Computed values

wurtzite BeO [P63mc], interstitial Ar
functional: DFT-r2SCAN
remark: the guest may have taken a host atom's site; may be far off, from a poor partition
Bader charge of the Ar atom in charge state +2: -0.08 e